Calculated properties

| formula | space group | case | method | remark | result |
|---|---|---|---|---|---|
| monoclinic Rb2GeS3 | C2/m | mobile holes (h⁺) | HSE06 with spin–orbit coupling | - | S (600 K, doping 1e+18 cm⁻³) 758 μV/K; S (600 K, doping 1e+19 cm⁻³) 560 μV/K; S (600 K, doping 1e+20 cm⁻³) 363 μV/K; S (600 K, doping 1e+21 cm⁻³) 177 μV/K |
| tetragonal K3Ta(O2)4 (potassium tetraperoxotantalate) | I-42m | mobile holes (h⁺) | HSE06 with spin–orbit coupling | The holes are so heavy that they may hop rather than move in bands, which the calculation assumes | S (600 K, doping 1e+18 cm⁻³) 797 μV/K; S (600 K, doping 1e+19 cm⁻³) 598 μV/K; S (600 K, doping 1e+20 cm⁻³) 400 μV/K; S (600 K, doping 1e+21 cm⁻³) 202 μV/K |
| monoclinic Na2SnO3 (sodium stannate) | C2/c | n-type conduction | r2SCAN with spin–orbit coupling | - | S (600 K, doping 1e+18 cm⁻³) -449 μV/K; S (600 K, doping 1e+19 cm⁻³) -256 μV/K; S (600 K, doping 1e+20 cm⁻³) -96 μV/K |
| Sr2ZrGeO6 | Fm-3m | holes | r2SCAN with spin–orbit coupling | - | S (600 K, doping 1e+18 cm⁻³) 804 μV/K; S (600 K, doping 1e+19 cm⁻³) 606 μV/K; S (600 K, doping 1e+20 cm⁻³) 408 μV/K; S (600 K, doping 1e+21 cm⁻³) 214 μV/K |
| Ag2P2O5F2 | C2/c | holes | HSE06 with spin–orbit coupling | - | S (600 K, doping 1e+18 cm⁻³) 787 μV/K; S (600 K, doping 1e+19 cm⁻³) 588 μV/K; S (600 K, doping 1e+20 cm⁻³) 390 μV/K; S (600 K, doping 1e+21 cm⁻³) 196 μV/K |
| TiO(SO4) | Pnma | holes | r2SCAN with spin–orbit coupling | - | S (600 K, doping 1e+18 cm⁻³) 738 μV/K; S (600 K, doping 1e+19 cm⁻³) 539 μV/K; S (600 K, doping 1e+20 cm⁻³) 340 μV/K; S (600 K, doping 1e+21 cm⁻³) 137 μV/K |
| AgScCr2O8 | I-4m2 | electrons | r2SCAN with spin–orbit coupling | The undoped crystal's own electrons and holes change the coefficient by 10 μV/K or more up to 10¹⁹ per cm³ at 900 K, and the second set's often at heavier doping and lower temperature too. Those values hang on the gap, and on giving electrons and holes the same relaxation time. r2SCAN usually makes a gap too narrow. HSE06 gives these bands a gap of 1.73 eV | S (600 K, doping 1e+18 cm⁻³) -624 μV/K; S (600 K, doping 1e+19 cm⁻³) -435 μV/K; S (600 K, doping 1e+20 cm⁻³) -244 μV/K; S (600 K, doping 1e+21 cm⁻³) -96 μV/K |
| RbAsO2 | Pbcm | holes | HSE06 with spin–orbit coupling | - | S (600 K, doping 1e+18 cm⁻³) 808 μV/K; S (600 K, doping 1e+19 cm⁻³) 609 μV/K; S (600 K, doping 1e+20 cm⁻³) 411 μV/K; S (600 K, doping 1e+21 cm⁻³) 215 μV/K |
| RbV3O8 | P21/m | electrons | r2SCAN with spin–orbit coupling | - | S (600 K, doping 1e+18 cm⁻³) -709 μV/K; S (600 K, doping 1e+19 cm⁻³) -510 μV/K; S (600 K, doping 1e+20 cm⁻³) -312 μV/K; S (600 K, doping 1e+21 cm⁻³) -115 μV/K |
| B20 rhodium germanide | - | n-type conduction | HSE06 with spin–orbit coupling | - | S (600 K, doping 1e+18 cm⁻³) 31 μV/K; S (600 K, doping 1e+19 cm⁻³) 31 μV/K; S (600 K, doping 1e+20 cm⁻³) 26 μV/K; S (600 K, doping 1e+21 cm⁻³) -32 μV/K |
| rhombohedral AgBiSe2 | R-3m | electrons | HSE06 with spin–orbit coupling | - | S (600 K, doping 1e+18 cm⁻³) -64 μV/K; S (600 K, doping 1e+19 cm⁻³) -270 μV/K; S (600 K, doping 1e+20 cm⁻³) -134 μV/K; S (600 K, doping 1e+21 cm⁻³) -60 μV/K |
| triclinic Ca2(Se2O5)(SeO3) | P-1 | mobile holes (h⁺) | HSE06 with spin–orbit coupling | The holes are so heavy that they may hop rather than move in bands, which the calculation assumes | S (600 K, doping 1e+18 cm⁻³) 778 μV/K; S (600 K, doping 1e+19 cm⁻³) 580 μV/K; S (600 K, doping 1e+20 cm⁻³) 382 μV/K; S (600 K, doping 1e+21 cm⁻³) 184 μV/K |
| tetragonal Ag2ZnO4 | I4_1/a | mobile holes (h⁺) | r2SCAN with spin–orbit coupling | The undoped crystal's own electrons and holes change the coefficient by 10 μV/K or more up to 10¹⁹ per cm³ at 900 K, and the second set's often at heavier doping and lower temperature too. Those values, of which some even have their sign reversed, hang on the gap, and on giving electrons and holes the same relaxation time. r2SCAN usually makes a gap too narrow. HSE06 gives these bands a gap of 2.18 eV | S (600 K, doping 1e+18 cm⁻³) 787 μV/K; S (600 K, doping 1e+19 cm⁻³) 598 μV/K; S (600 K, doping 1e+20 cm⁻³) 399 μV/K; S (600 K, doping 1e+21 cm⁻³) 201 μV/K |
| orthorhombic Ba5ZrN4F2 | Amm2 | mobile holes (h⁺) | HSE06 with spin–orbit coupling | - | S (600 K, doping 1e+18 cm⁻³) 656 μV/K; S (600 K, doping 1e+19 cm⁻³) 458 μV/K; S (600 K, doping 1e+20 cm⁻³) 262 μV/K; S (600 K, doping 1e+21 cm⁻³) 109 μV/K |
| tetragonal BeP2 (beryllium diphosphide) | P4_12_12 | mobile holes (h⁺) | r2SCAN with spin–orbit coupling | - | S (600 K, doping 1e+18 cm⁻³) 632 μV/K; S (600 K, doping 1e+19 cm⁻³) 434 μV/K; S (600 K, doping 1e+20 cm⁻³) 244 μV/K; S (600 K, doping 1e+21 cm⁻³) 101 μV/K |
| cubic HoHO (holmium hydride oxide) | F-43m | mobile holes (h⁺) | HSE06 | - | S (600 K, doping 1e+18 cm⁻³) 841 μV/K; S (600 K, doping 1e+19 cm⁻³) 643 μV/K; S (600 K, doping 1e+20 cm⁻³) 445 μV/K; S (600 K, doping 1e+21 cm⁻³) 249 μV/K |